formula, symmetry, case, method, ionization potential (IP) [eV]
ordered HgSe0.5Te0.5 (11-20) surface, "P3m1, No. 156", 4.5 Å slab, DFT-HSE06, 5.71